Simulation summary

formula; space group; system; theory; remark; result
VLaSrO4; Cmcm; -; r²SCAN; -; enthalpy of formation -3.21 eV per atom
AgAu2Pd9; P4/mmm; Ni_Au center, 1 in every 4 substituted; r²SCAN; doubtful; total magnetic moment per cell 4.444 μ_B
cubic Hf3N4; I-43d; Rh substituting for Hf, 1 in 12; r²SCAN; doubtful: the result may have an error that comes from the set-up or the analysis; mean dopant–neighbour distance over the 8 closest atoms 2.341 Å
Ba2MgAg3Sn4; P-4m2; neutral Ag vacancy (5-fold site), 30-atom cell; HSEsol; -; electronic DOS in a window of about ±0.4 eV centered on the Fermi energy 0.403 states/eV per atom
Mg2Ge2SeS2Te3; Cm; -; r²SCAN; doubtful: the cell and its end members may not have kept one structure; ΔH_mix relative to Mg2Ge2Se3Te3 (Cm) and Mg2Ge2S3Te3 (Cm) 20.98 meV/atom
AgAu3GeSb3; Pm-3m; -; vdW-DF-C09; -; electronic DOS in a window of about ±0.4 eV centered on the Fermi energy 0.465 states/eV per atom
Ni4Pd3Co(100) slab; I4/mmm; slab thickness = 9.2 Å; HISS; doubtful: the cells may be in different spin or electronic states, so their differences needn't come from the stated change; "electronic DOS in a window of about ±0.2 eV centered on the Fermi energy 0.233 states/eV per atom; spin polarization around the Fermi energy -15.74 %; maximum site-projected spin moment 1.995 μ_B"
Y2NiGe; P21/m; -; r²SCAN; -; "unit-cell parameter a 5.803 Å; unit-cell edge length b 4.127 Å; unit-cell parameter c 7.733 Å; theoretical density 5.904 g/cm3; mean nearest-neighbor separation 2.725 Å; conventional-cell β 110.1 degrees"
AlY(001) slab; Cmcm; slab thickness = 8.8 Å; rev-vdW-DF2; -; electronic DOS in a window of about ±0.2 eV centered on the Fermi energy 0.793 states/eV per atom
Pt3SnS5Te3; P1; P_Te center (site 3 of 3), 1 in every 6 substituted; r²SCAN+D3(BJ); doubtful: it includes the strain energy of another functional's geometry; substitution energy E_sub 0.67 eV
Cd3Se2Te; Imm2; -; HISS; -; computed band gap E_g 1.64 eV
ZnPt5Sc2; -; (100)-cut slab, slab thickness of about 8 Å, indexed in the ordered cell, Pt atoms nearest the surface replaced with Ir; MVS; -; electronic DOS in a window of about ±0.2 eV centered on the Fermi energy 0.445 states/eV per atom